Simulation summary

Formula	Symmetry	System	Method	Result
Nb₄P₅	I4/m	biaxially strained by -0.5% in the (001) plane	r²SCAN	DOS within ~0.2 eV of E_F 0.525 states/eV per atom
Fe6In2SnSb	P-6m2	-	GAM	DOS within ~0.2 eV of E_F 0.909 states/eV per atom; spin polarisation of the electronic states near the Fermi level -70.55 %; highest spin magnetic moment among all atomic sites 2.881 μ_B
GaIn₂Mg₃Ba₃	P6̄2m	ε_biax = +3% in the (112̄0) plane, all other strains zero	r2SCAN+SOC	DOS within ~0.2 eV of E_F 0.909 states/eV per atom; strain-induced change in total energy 10.89 meV/atom; average in-plane normal stress (+ tensile, − compressive) 1.685 GPa
NbZr₄N₄	I4/m	keeping the Ti₄NbN₄ lattice	DFT-LDA	DOS within ~0.2 eV of E_F 0.349 states/eV per atom
Al₅Ni₄Ru	P4/mmm	ε_[001] = -0.75%, uniaxial	OFR2	DOS within ~0.2 eV of E_F 0.483 states/eV per atom
Ta₂Se₃	P2₁/m	ε_[100] = +1.5%, uniaxial	r²SCAN	DOS within ~0.2 eV of E_F 0.391 states/eV per atom
Lu5IrIn4	P4/mmm	-	MS0	DOS within ~0.2 eV of E_F 0.629 states/eV per atom
Al₂Pt₂LaLi	P3̄m1	-	r²SCAN	DOS within ~0.2 eV of E_F 0.609 states/eV per atom
Zr2N2Te	P-3m1	+1.5% uniaxial strain along [11-20], other dimensions held	r²SCAN	DOS within ~0.2 eV of E_F 0.109 states/eV per atom; strain-induced change in total energy 2.606 meV/atom; uniaxial tensile stress (negative in compression) 3.452 GPa
Pb₃Ge₂Sn	I4̄m2	biaxially strained by -0.75% in the (001) plane	GGA-PBEsol	DOS within ~0.2 eV of E_F 0.263 states/eV per atom; strain-induced change in total energy 0.427 meV/atom; average in-plane normal stress (+ tensile, − compressive) -0.274 GPa
AlZr₄	I4/mmm	-	revTPSS	DOS within ~0.2 eV of E_F 1.149 states/eV per atom
CuCdO₂	I4̄2d	-	WC	DOS within ~0.2 eV of E_F 0.539 states/eV per atom; spin polarisation of the electronic states near the Fermi level -44.33 %; highest spin magnetic moment among all atomic sites 0.529 μ_B
RuCr₂	Fd3̄m	at 3 gigapascals	GGA-PBEsol	DOS within ~0.2 eV of E_F 0.753 states/eV per atom
RuIrCu2Al2	Fmm2	-	HSEsol	DOS within ~0.2 eV of E_F 0.264 states/eV per atom
yttrium monotelluride	P6̄m2	-	OFR2	DOS within ~0.2 eV of E_F 1.347 states/eV per atom; average Fermi velocity 2.660 10⁵ m/s
B2 MnNi	Pm3̄m	ε_[001] = -1%, uniaxial	PBEsol+SOC	DOS within ~0.2 eV of E_F 0.758 states/eV per atom; highest spin magnetic moment among all atomic sites 3.418 μ_B; highest atom-resolved orbital moment m_L in absolute value 0.046 μ_B